{"compound": "ZnFePO5", "space_group": "P-1, #2", "system": "neutral Fe self-interstitial, 32-atom supercell", "method": "HISS", "remark": "doubtful", "calculated largest gap near EF [eV]": 0.827}
{"compound": "Li2ZnSnSe4", "space_group": "Pc, #7", "system": "Ag incorporated on the Li sublattice (site 1 of 2), 1-in-8 replacement", "experiment": "undoped Li2ZnSnSe4 (monoclinic, Pc): band gap = 1.87 eV", "method": "HISS", "calculated largest gap near EF [eV]": 2.844, "calculated energy of the lowest unoccupied state relative to the highest occupied state [eV]": 2.844}
{"compound": "Ga7P4As3", "space_group": "Cm, #8", "method": "DFT (LDA)", "calculated largest gap near EF [eV]": 0.939, "calculated energy of the lowest unoccupied state relative to the highest occupied state [eV]": 0.939}
{"compound": "Na2AgCl3", "space_group": "C2/m, #12", "method": "GW (G0W0 from HSE06)", "calculated largest gap near EF [eV]": 5.175, "calculated energy of the lowest unoccupied state relative to the highest occupied state [eV]": 5.175}
{"compound": "La5YO9", "space_group": "P31m", "method": "GW (G0W0 from r²SCAN)", "calculated largest gap near EF [eV]": 5.449, "calculated energy of the lowest unoccupied state relative to the highest occupied state [eV]": 5.449}
{"compound": "Ge2As2Te5", "space_group": "P-3m1", "method": "DFT-r2SCAN", "calculated largest gap near EF [eV]": 0.292, "calculated energy of the lowest unoccupied state relative to the highest occupied state [eV]": 0.292}
{"compound": "Ga3Al4P6As", "space_group": "Cm, #8", "method": "DFT-PBEsol", "calculated largest gap near EF [eV]": 1.382, "calculated energy of the lowest unoccupied state relative to the highest occupied state [eV]": 1.382}
{"compound": "Sn2BiSb3Te8", "space_group": "Cm, #8", "system": "neutral Te self-interstitial, 42-atom supercell", "method": "optB88-vdW", "calculated largest gap near EF [eV]": 0.265, "calculated energy of the lowest unoccupied state relative to the highest occupied state [eV]": 0.265}
{"compound": "SrPbHf2O6", "space_group": "Amm2", "method": "HLE16", "calculated largest gap near EF [eV]": 4.043, "calculated energy of the lowest unoccupied state relative to the highest occupied state [eV]": 4.043}
{"compound": "teepleite (Na2H4BO4Cl)", "system": "Br incorporated on the Cl sublattice, 1-in-4 replacement", "method": "DFT-HSE06", "calculated largest gap near EF [eV]": 6.649, "calculated energy of the lowest unoccupied state relative to the highest occupied state [eV]": 6.649}
{"compound": "KTlTe2", "space_group": "I4/mcm, #140", "system": "I incorporated on the Te sublattice, 1-in-16 replacement", "method": "DFT-HSE06", "calculated largest gap near EF [eV]": 0.647, "calculated energy of the lowest unoccupied state relative to the highest occupied state [eV]": 0.000}
{"compound": "La2TaNbO8", "space_group": "P2, #3", "system": "P incorporated on the O sublattice (site 1 of 4), 12.5% P-doped", "method": "DFT-r2SCAN", "calculated largest gap near EF [eV]": 0.895, "calculated energy of the lowest unoccupied state relative to the highest occupied state [eV]": 0.895}
{"compound": "Sr2GeO4", "space_group": "P2_1/c, #14", "system": "Ru incorporated on the Ge sublattice, 1-in-4 replacement", "method": "DFT-HSE06", "remark": "doubtful", "calculated largest gap near EF [eV]": 2.682}
{"compound": "FrOsF6", "space_group": "R-3, #148", "system": "neutral F-site vacancy, 24-atom supercell", "method": "DD-r²SCANH", "calculated largest gap near EF [eV]": 5.636, "calculated energy of the lowest unoccupied state relative to the highest occupied state [eV]": 5.636, "net μ_spin per cell [μB]": 10, "largest on-site spin moment [μB]": 2.301}
{"compound": "AgTlS", "space_group": "Pnma, #62", "system": "neutral Cu interstitial defect, 24-atom supercell", "method": "DFT-PBEsol", "calculated largest gap near EF [eV]": 0.594, "calculated energy of the lowest unoccupied state relative to the highest occupied state [eV]": 0.000}
{"compound": "MgCd5STe5", "space_group": "P3m1, #156", "system": "neutral Te-site vacancy (site 4 of 5), 36-atom supercell", "method": "DFT-PBEsol", "calculated largest gap near EF [eV]": 0.588, "calculated energy of the lowest unoccupied state relative to the highest occupied state [eV]": 0.588}
{"compound": "K2WO3S", "space_group": "P-1, #2", "system": "P incorporated on the S sublattice, 1-in-4 replacement", "method": "WC", "calculated largest gap near EF [eV]": 2.156, "calculated energy of the lowest unoccupied state relative to the highest occupied state [eV]": 0.443}
{"compound": "Hf2Sn2S5Se3", "space_group": "P3m1, #156", "system": "neutral S-site vacancy (site 5 of 5), 48-atom supercell", "method": "HSE06+D3(BJ)", "remark": "doubtful: the moment doesn't fit the electron count, so bands are partly filled on this k-mesh", "calculated largest gap near EF [eV]": 0.406, "calculated energy of the lowest unoccupied state relative to the highest occupied state [eV]": 0.000, "net μ_spin per cell [μB]": 1.5, "largest on-site spin moment [μB]": 0.131}
{"compound": "CdHgZn2S4", "space_group": "Pm", "system": "neutral Zn-on-Cd antisite, 32-atom cell", "method": "DFT-HSE06", "calculated largest gap near EF [eV]": 1.863, "calculated energy of the lowest unoccupied state relative to the highest occupied state [eV]": 1.863}
{"compound": "La3SO3", "space_group": "R-3, #148", "system": "neutral S-site vacancy, 28-atom supercell", "method": "optB88-vdW", "calculated largest gap near EF [eV]": 2.320, "calculated energy of the lowest unoccupied state relative to the highest occupied state [eV]": 0.172}
{"compound": "Ga8PAs7", "space_group": "P2, #3", "system": "Al incorporated on the Ga sublattice (site 3 of 4), 1-in-16 replacement", "method": "vdW-DF-C09", "calculated largest gap near EF [eV]": 0.751, "calculated energy of the lowest unoccupied state relative to the highest occupied state [eV]": 0.751}
{"compound": "Cu2MoSe4", "space_group": "I-42m", "system": "neutral Cu vacancy, 35-atom cell", "method": "DFT-HSE06", "calculated largest gap near EF [eV]": 1.452, "calculated energy of the lowest unoccupied state relative to the highest occupied state [eV]": 0.000}
{"compound": "Y3SbO7", "space_group": "Cmcm", "system": "Bi substituting for Sb, 1 in 4", "method": "RS-DDH", "calculated largest gap near EF [eV]": 4.431, "calculated energy of the lowest unoccupied state relative to the highest occupied state [eV]": 4.431}
{"compound": "Ga2AlAs3", "space_group": "P3m1, #156", "system": "Si incorporated on the Al sublattice (site 2 of 2), 1-in-6 replacement", "method": "DFT-r2SCAN", "calculated largest gap near EF [eV]": 1.046, "calculated energy of the lowest unoccupied state relative to the highest occupied state [eV]": 0.000}